formula; symmetry; system; method; theoretical bandgap [eV]
BiBa4O6; R-3c; -2.4% equibiaxial strain in (10-10); r2SCAN+D3(BJ)-ATM; 0.00
MoNbTe4; Amm2; under uniaxial strain of +0.8% in the [100] direction; hybrid DFT (HSE06); 0.00
HgAsSb; P4/nmm; -; DFT (PBEsol); 0.00
Zn12Fe; Im-3; -; r2SCAN+rVV10; 0.00
ZrMoSiC3; P3m1; -; hybrid DFT (HSE06); 0.00
C18H10Cl2; P-1; pressurized to 1 GPa; rev-vdW-DF2; 1.11
ordered Ba3Si0.5Ge0.5O; I-42m; -; HSE12s; 0.27
ZnPb3S4; Pmn21; in the unit cell of Pb3SnS4; hybrid DFT (HSE06); 1.76